Computed values

- bare C54-phase TiSi2(001), surface Ti atom (bonded to 7 Si, and to O of the adsorbate; 0.1 Å below the adsorbate-free surface's top heavy atom) beside reacted O3 (split into 3 × O (on Si and Ti)), coverage 0.64 per nm²: r²SCAN ΔSCF on r²SCAN+rVV10 geometries (remark: its lab check passed, but had no case like this; the thin slab distorts; the surface is metastable, as it has a lower form; other products may be lower) core-level Ti 2p3/2 binding-energy shift (relative to the substrate's own line) 0.37 eV, initial-state part of the Ti 2p3/2 shift (relative to the substrate's own line) 0.66 eV, final-state (screening) part of the Ti 2p3/2 shift (relative to the substrate's own line) -0.29 eV